{"formula": "H2Se on clean Mo(110)", "case": "coverage 0.89 × 10¹⁴ cm⁻², molecular state", "xc": "rev-vdW-DF2", "remark": "at best metastable, as a reacted form is lower in r2SCAN+rVV10", "min. d(Se–Mo), adsorbate Se to surface Mo [Å]": 2.60}